With r2SCAN meta-GGA, we obtain for YPtIn (space group P-62m) (remark: metallic, and in good metals electrons carry most of the heat) an electronic part of the thermal conductivity at room temperature derived from the electrical resistivity via the W–F law of 17 W m-1 K-1, a bulk modulus divided by modulus of rigidity of 3.31, a compressional wave velocity of 3.89 km s⁻¹, a transverse acoustic velocity of 1.80 km s⁻¹, a mean sound speed of 2.03 km s⁻¹, a Debye temp. of 217 K and a minimum lattice thermal conductivity of 0.54 W m-1 K-1.

Calculations on ZrTiC (space group Pmmn) with r2SCAN meta-GGA (remark: metallic, and in good metals electrons carry most of the heat) yield a carrier thermal conductivity LσT at room temperature calculated with PBEsol of 17 W m-1 K-1, a bulk modulus divided by modulus of rigidity of 1.58, a compressional wave velocity of 6.77 km s⁻¹, a transverse acoustic velocity of 3.97 km s⁻¹, a mean sound speed of 4.40 km s⁻¹, a Debye temp. of 527 K and a minimum lattice thermal conductivity of 1.3 W m-1 K-1.

With r2SCAN meta-GGA, we obtain for V6CoRu (space group Pm-3) (remark: metallic, and in good metals electrons carry most of the heat) an electronic part of the thermal conductivity at room temperature derived from the electrical resistivity via the W–F law of 25 W m-1 K-1, a bulk modulus divided by modulus of rigidity of 2.19, a compressional wave velocity of 7.06 km s⁻¹, a transverse acoustic velocity of 3.76 km s⁻¹, a mean sound speed of 4.20 km s⁻¹, a Debye temp. of 534 K and a minimum lattice thermal conductivity of 1.5 W m-1 K-1.

With r2SCAN meta-GGA, we obtain for Ba2Pd3P (space group Pmm2) (remark: metallic, and in good metals electrons carry most of the heat) an electronic part of the thermal conductivity at room temperature derived from the electrical resistivity via the W–F law of 9.2 W m-1 K-1, a bulk modulus divided by modulus of rigidity of 2.97, a compressional wave velocity of 3.65 km s⁻¹, a transverse acoustic velocity of 1.76 km s⁻¹, a mean sound speed of 1.98 km s⁻¹, a Debye temp. of 201 K and a minimum lattice thermal conductivity of 0.46 W m-1 K-1.

With r2SCAN meta-GGA, we obtain for Pd5In (space group P-62m) (remark: metallic, and in good metals electrons carry most of the heat) an electronic part of the thermal conductivity at room temperature derived from the electrical resistivity via the W–F law of 81 W m-1 K-1, a bulk modulus divided by modulus of rigidity of 3.59, a compressional wave velocity of 4.49 km s⁻¹, a transverse acoustic velocity of 2.02 km s⁻¹, a mean sound speed of 2.28 km s⁻¹, a Debye temp. of 272 K and a minimum lattice thermal conductivity of 0.76 W m-1 K-1.

Calculations on Nb3Ru4Cu (space group I4/mmm) with r2SCAN meta-GGA (remark: metallic, and in good metals electrons carry most of the heat) yield an electronic part of the thermal conductivity at room temperature derived from the electrical resistivity via the W–F law of 24 W m-1 K-1, a bulk modulus divided by modulus of rigidity of 2.36, a compressional wave velocity of 6.10 km s⁻¹, a transverse acoustic velocity of 3.17 km s⁻¹, a mean sound speed of 3.55 km s⁻¹, a Debye temp. of 428 K and a minimum lattice thermal conductivity of 1.1 W m-1 K-1.

Calculations on Hf2ZrN (space group Cmmm) with r2SCAN meta-GGA (remark: metallic, and in good metals electrons carry most of the heat) yield an electronic part of the thermal conductivity at room temperature derived from the electrical resistivity via the W–F law of 30 W m-1 K-1, a bulk modulus divided by modulus of rigidity of 1.77, a compressional wave velocity of 4.81 km s⁻¹, a transverse acoustic velocity of 2.73 km s⁻¹, a mean sound speed of 3.03 km s⁻¹, a Debye temp. of 347 K and a minimum lattice thermal conductivity of 0.84 W m-1 K-1.

With r2SCAN meta-GGA, we obtain for Sc2RuAg (space group P4/mmm) (remark: metallic, and in good metals electrons carry most of the heat) an electronic part of the thermal conductivity at room temperature derived from the electrical resistivity via the W–F law of 63 W m-1 K-1, a bulk modulus divided by modulus of rigidity of 2.38, a compressional wave velocity of 4.94 km s⁻¹, a transverse acoustic velocity of 2.56 km s⁻¹, a mean sound speed of 2.87 km s⁻¹, a Debye temp. of 325 K and a minimum lattice thermal conductivity of 0.81 W m-1 K-1.

Calculations on Sc4Ni3Rh (space group Pmmm) with r2SCAN meta-GGA (remark: metallic, and in good metals electrons carry most of the heat) yield an electronic part of the thermal conductivity at room temperature derived from the electrical resistivity via the W–F law of 78 W m-1 K-1, a bulk modulus divided by modulus of rigidity of 2.44, a compressional wave velocity of 5.65 km s⁻¹, a transverse acoustic velocity of 2.91 km s⁻¹, a mean sound speed of 3.26 km s⁻¹, a Debye temp. of 386 K and a minimum lattice thermal conductivity of 1.0 W m-1 K-1.

With r2SCAN meta-GGA, we obtain for ScMgZn2 (space group Fm-3m) (remark: metallic, and in good metals electrons carry most of the heat) an electronic part of the thermal conductivity at room temperature derived from the electrical resistivity via the W–F law of 75 W m-1 K-1, a bulk modulus divided by modulus of rigidity of 1.48, a compressional wave velocity of 5.41 km s⁻¹, a transverse acoustic velocity of 3.23 km s⁻¹, a mean sound speed of 3.57 km s⁻¹, a Debye temp. of 410 K and a minimum lattice thermal conductivity of 0.98 W m-1 K-1.

Calculations on YPdIn (space group P-62m) with r2SCAN meta-GGA (remark: metallic, and in good metals electrons carry most of the heat) yield an electronic part of the thermal conductivity at room temperature derived from the electrical resistivity via the W–F law of 14 W m-1 K-1, a bulk modulus divided by modulus of rigidity of 3.42, a compressional wave velocity of 4.08 km s⁻¹, a transverse acoustic velocity of 1.87 km s⁻¹, a mean sound speed of 2.11 km s⁻¹, a Debye temp. of 225 K and a minimum lattice thermal conductivity of 0.56 W m-1 K-1.

Calculations on YScGe2 (space group Amm2) with r2SCAN meta-GGA (remark: metallic, and in good metals electrons carry most of the heat) yield an electronic part of the thermal conductivity at room temperature derived from the electrical resistivity via the W–F law of 26 W m-1 K-1, a bulk modulus divided by modulus of rigidity of 1.50, a compressional wave velocity of 5.55 km s⁻¹, a transverse acoustic velocity of 3.30 km s⁻¹, a mean sound speed of 3.65 km s⁻¹, a Debye temp. of 394 K and a minimum lattice thermal conductivity of 0.89 W m-1 K-1.

With r2SCAN meta-GGA, we obtain for ZrNbSi (space group Pnma) (remark: metallic, and in good metals electrons carry most of the heat) an electronic part of the thermal conductivity at room temperature derived from the electrical resistivity via the W–F law of 19 W m-1 K-1, a bulk modulus divided by modulus of rigidity of 1.72, a compressional wave velocity of 6.60 km s⁻¹, a transverse acoustic velocity of 3.78 km s⁻¹, a mean sound speed of 4.20 km s⁻¹, a Debye temp. of 476 K and a minimum lattice thermal conductivity of 1.1 W m-1 K-1.

With r2SCAN meta-GGA, we obtain for Ta3B4 (space group Immm) (remark: metallic, and in good metals electrons carry most of the heat) an electronic part of the thermal conductivity at room temperature derived from the electrical resistivity via the W–F law of 76 W m-1 K-1, a bulk modulus divided by modulus of rigidity of 1.38, a compressional wave velocity of 6.72 km s⁻¹, a transverse acoustic velocity of 4.08 km s⁻¹, a mean sound speed of 4.51 km s⁻¹, a Debye temp. of 617 K and a minimum lattice thermal conductivity of 1.7 W m-1 K-1.

With r2SCAN meta-GGA, we obtain for SmPd2Al3 (space group P6/mmm) (remark: metallic, and in good metals electrons carry most of the heat) an electronic part of the thermal conductivity at room temperature derived from the electrical resistivity via the W–F law of 49 W m-1 K-1, a bulk modulus divided by modulus of rigidity of 1.83, a compressional wave velocity of 5.50 km s⁻¹, a transverse acoustic velocity of 3.09 km s⁻¹, a mean sound speed of 3.44 km s⁻¹, a Debye temp. of 392 K and a minimum lattice thermal conductivity of 0.95 W m-1 K-1.

With r2SCAN meta-GGA, we obtain for Ca2Pd3Ag (space group R-3m) (remark: metallic, and in good metals electrons carry most of the heat) an electronic part of the thermal conductivity at room temperature derived from the electrical resistivity via the W–F law of 72 W m-1 K-1, a bulk modulus divided by modulus of rigidity of 2.53, a compressional wave velocity of 4.45 km s⁻¹, a transverse acoustic velocity of 2.27 km s⁻¹, a mean sound speed of 2.54 km s⁻¹, a Debye temp. of 281 K and a minimum lattice thermal conductivity of 0.69 W m-1 K-1.